DFT results

| Crystal | Case | Method | Remark | Percolation barrier for permeation through the glass, measured from the free gas [eV] | Migration barrier from the lowest-energy site to the highest saddle point on the most favorable path through the glass [eV] | ΔZPE (permeation barrier) [eV] |
|---|---|---|---|---|---|---|
| amorphous SiO2 of ordinary density, built by bond switching | one Kr atom, at one cell's bottleneck, in a ring of 8 Si and 8 O atoms, centred 2.04 Å from the nearest atom of the undisturbed glass, closest contact Kr to O 2.70 Å | r2SCAN+rVV10 | this method missed its lab check on average over such films; the glass is a bond-switching model | 1.67 | 1.96 | 0.02 |